| compound | space group | case | method | remark | result | measured |
|---|---|---|---|---|---|---|
| Mg2ZnO3(001) slab | C2/m, No. 12 | 11.3 Å thin film | vdW-DF-C09 | doubtful: it includes the strain energy of another functional's geometry | surface formation energy 1.88 J/m^2 | - |
| NbReSi4 | C2/m, No. 12 | - | PET-OMat-S (machine-learned potential) | - | shear modulus (VRH average) 158.6 GPa; E_Hill 377.5 GPa | - |
| Rh2CdSn | Fm-3m | (110) surface, 9.0 Å film | PBEsol | - | surface formation energy 1.23 J/m^2 | - |
| Ge2SiN4 | P21/m, No. 11 | - | PBEsol | - | cell volume per atom 11.9 Å³/atom | - |
| TiMo7 | Cmmm, No. 65 | - | PET-OMAD-S (machine-learned potential) | - | bulk elastic modulus 238 GPa | - |
| AgAl5(001) slab | P2/m, No. 10 | 20.8 Å thin film | r2SCAN | doubtful | density of electronic states g(E) within roughly 0.2 eV on either side of the Fermi level 0.346 states/eV per atom | - |
| rock-salt TlBr(110) slab | Fm-3m, No. 225 | 9.3 Å thin film | PBEsol | - | mean NN distance 3.093 Å; film thickness measured between the outermost atomic centers 7.012 Å; shortest interatomic distance d_min 3.081 Å | - |
| WMo2 | P-3m1, No. 164 | Zr_W, 11.1% Zr doping | BLYP | - | density of electronic states g(E) within roughly 0.4 eV on either side of the Fermi level 0.612 states/eV per atom | - |
| chalcopyrite CuGaSe2(110) slab | I-42d, No. 122 | 7.9 Å thin film | PBE+D3(BJ) | - | calculated band gap E_g 1.16 eV | bulk CuGaSe2 (chalcopyrite, I-42d): band gap = 1.65 eV (298 K) |
| cubic Laves phase YAl2 | - | Y_Al (q = 0), supercell of 24 atoms, under aluminum-rich conditions | SCAN | doubtful: it includes the strain energy of another functional's geometry | defect formation energy 3.78 eV | - |
| 6H-ZnS(10-10) slab | - | 7.7 Å thin film | PBEsol | - | mean NN distance 2.212 Å; film thickness measured between the outermost atomic centers 7.092 Å; shortest interatomic distance d_min 2.079 Å | - |
| CrSi | P213 | (001) surface, 6.8 Å film | PBEsol | doubtful | surface formation energy 2.48 J/m^2 | - |